Simulation summary

With TPSS, we obtain for Hf$_{4}$C$_{3}$N [Cmmm] a density of states within about 0.2 eV of the Fermi level of 0.162 states/eV per atom.
Calculations on B2 ZrCu with PBE (remark: doubtful) yield a net moment of 0.2 μB/atom.
Calculations on CsCl-type ZrRu with LDA (remark: without LO-TO splitting) yield a top optical phonon of 194 cm-1.
With PBEsol, we obtain for pre-perovskite PbTiO$_{3}$ a calculated band gap of 2.4 eV.
Calculations on ordered In$_{0.5}$Ga$_{0.5}$Sb$_{0.75}$P$_{0.25}$ [R3m] (under uniaxial strain of +4.5% in the [11-20] direction) with PET-OMAD-S (machine-learned potential) yield a volume of 30 Å³/atom.
Calculations on K2Na2OCl2 [I4/mmm] with PBEsol yield a calculated band gap of 1.2 eV.
Calculations on MnNiGeSn [F-43m] with PW91 yield a net moment of 1.1 μB/atom.
Calculations on Li$_{4}$VO$_{4}$ [I-4] with PBE yield a density of states within about 0.2 eV of the Fermi level of 0.461 states/eV per atom, a spin polarisation near the Fermi level of 99.82 % and a largest spin moment on one atom of 0.679 μB.